DFT results

According to HSE06, the point defect Pd_Ge in ordered GeSe₀.₂₅S₀.₇₅ (P-1) (ordered alloy, host site 2i (neighbors: 2 × S, 1 × Se, ⟨d⟩ = 2.48 Å)) has a distance from the Pd atom to its nearest neighbour, S (charge 0) of 2.33 Å, a displacement of the Pd atom from the lattice site (charge 0) of 0.84 Å, a distance from the Pd atom to its nearest neighbour, S (charge -1) of 2.43 Å, a displacement of the Pd atom from the lattice site (charge -1) of 0.89 Å, a distance from the Pd atom to its nearest neighbour, S (charge -2) of 2.38 Å and a displacement of the Pd atom from the lattice site (charge -2) of 1.09 Å.